Computed values

ωB97X-D3(BJ) run on gaseous TeCl(NCO)⁻, doublet, anion of: chloro(isocyanato)tellurium finished: d(Te–Cl) = 2.575 Å, d(Te–N) = 2.226 Å, θ(Cl–Te–N) = 178 °
PBE0-D3(BJ) run on gaseous TeCl(NiPr2) finished: Te-Cl internuclear separation (center-ligand) = 2.395 Å, Te-N internuclear separation (center-ligand) = 1.955 Å, intrinsic atomic orbital charge on the central Te = 0.58 e, Bader partial charge on the Te centre = 0.89 e
ωB97X-D3(BJ) run on gaseous TeCl(SMe)⁺, doublet, cation of: chloro(methanethiolato)tellurium finished: d(Te–Cl) = 2.256 Å, d(Te–S) = 2.305 Å, θ(Cl–Te–S) = 101 °
PBE0-D3(BJ) run on gaseous TeCl(OEt) finished: Te-Cl internuclear separation (center-ligand) = 2.337 Å, Te-O internuclear separation (center-ligand) = 1.931 Å, intrinsic atomic orbital charge on the central Te = 0.72 e, Bader partial charge on the Te centre = 1.01 e
ωB97X-D3(BJ) run on gaseous TeCl(OMe), name: chloro(methoxo)tellurium finished: d(Te–Cl) = 2.325 Å, d(Te–O) = 1.927 Å, θ(Cl–Te–O) = 98 °